1. Cd4Mg2SSe4Te (#8): PBEsol mean Cd-site bond distance (CN = 4) 2.650 Å